Formula; Symmetry; System; expt.; Theory; Remark; Result
Ba4SbTe2F7; R3m; -; -; HSE06+D3; -; formation energy -3.23 eV atom⁻¹
NaLiBeF4; R-3; temperature: 300; -; Boltzmann equation in r2SCAN; -; mean ratio of phonon line width to phonon frequency at room temperature (DFT-BTE, r2SCAN) 8.3 %
LiGaC2N4; C222, #21; -; -; HSE06 hybrid DFT; -; calculated band gap 4.85 eV
SrRh2P2; I4/mmm; -; -; DFT (PBEsol); -; "phonon-limited electrical resistivity at room temperature in the lowest-resistivity direction 33.75 μΩ·cm; maximum-to-minimum directional resistivity ratio 1.02; square-wire resistivity ρ (w = 8 nm, T = 300 K) 46.3 μΩ·cm"
RbP3Te2O12; R-3c, #167; -; -; r2SCAN meta-GGA; -; atomic volume 16.3 Å3/atom
Co2SrO4; P21/m, #11; -; -; r2SCAN+U; -; incompressibility 156 GPa
GaNaSe2; I4/mcm, #140; -; -; HSE06+D3; -; atomic volume 21.4 Å3/atom
TlAgHfTe3; Cmcm; -; -; HSE06 hybrid DFT; -; calculated Eg^dir 0.56 eV
Co4YLu; F-43m, #216; -; -; a learned potential, at 300 K with vibrations, on a structure that the potential relaxed and DFT didn't; -; V(300 K) from an ML potential including phonons 15.29 Å3/atom
Sc3AlB; Pm-3m; -; -; r2SCAN meta-GGA; -; atomic volume 20.0 Å3/atom
GeICl; Pnma, #62; -; -; r2SCAN meta-GGA; -; net magnetization 0.00 μ_B/atom
NaRbAsH; P3m1, #156; -; -; r2SCAN+rVV10; -; atomic volume 25.9 Å3/atom
Pr3LiNa2Cl12; P1, #1; -; -; r2SCAN+rVV10; -; crystal density 3.59 g/cc
AlPO4; C2/c, #15; -; AlPO4 (phase not stated): formation enthalpy = -1733.8 kJ/mol (single crystal, 298 K); r2SCAN+rVV10; -; formation energy -2.87 eV atom⁻¹
HfLuC2; R-3m, #166; compare: unasked; -; BEEF-vdW; -; "BEEF-vdW formation energy -0.515 eV atom⁻¹; formation energy uncertainty from the BEEF-vdW ensemble 0.177 eV atom⁻¹"
Cs3Ca2Cl7; I4/mmm; -; -; r2SCAN+rVV10; -; "mean refractive index change per unit pressure 19.15 10⁻³ per GPa; largest stress-optical coefficient 8.55 per TPa; maximum acousto-optic figure of merit M2 for longitudinal waves 10.57 10⁻¹⁵ s³/kg; Brillouin figure (n⁷p²/ρv)_max 198 10⁻⁹ m² s/kg"
CaZn(SCN)4; P-1; -; -; DD-r2SCANH with spin-orbit coupling; -; calculated band gap 6.06 eV
KAsP2O8; P-3, #147; -; -; r2SCAN with independent particles and HSE06's gap; -; "independent-particle electronic dielectric constant 2.68; constringence 55.1; variation of the optical absorption onset with polarisation 0.16 eV; optical absorption coefficient α at 589 nm 0.00 per μm"
KNa2Cu3Sb2; R-3m; temperature: 600, bands: hse06, doping: 20; -; Boltzmann transport with scattering in proportion to the density of states (r2SCAN's bands fitted to HSE06's, with spin-orbit coupling); -; "n-type Seebeck coefficient S (n = 10²⁰ cm⁻³, T = 600 K, scattering rate ∝ DOS) -186 μV/K; S (p = 10²⁰ cm⁻³, T = 600 K, τ⁻¹ ∝ DOS) 47 μV/K"
Rb2Li2ZrTe4; P42/mcm; -; -; HSE06 hybrid DFT; -; calculated Eg^dir 2.26 eV
CuNa5O2Te; P4/mmm, #123; species: Na; -; r2SCAN meta-GGA; -; "energy to give off solid Na 0.97 eV per Na atom; mass fraction released as Na in the first step 11.3 %"
GaIrScLi; F-43m, #216; -; -; isotropic Eliashberg theory in PBEsol; -; superconducting critical temperature Tc from the isotropic Eliashberg equations 1.7 K
LaCaNSe; R3m, #160; -; -; r2SCAN meta-GGA; without LO-TO splitting; top zone-centre optical mode 369 cm⁻¹
TiCaO3; R3c, #161; -; TiCaO3 (orthorhombic perovskite, Pnma): smallest direct gap = 3.5 eV (Gamma-Gamma, approximate); HSE06 hybrid DFT; -; calculated Eg^dir 4.49 eV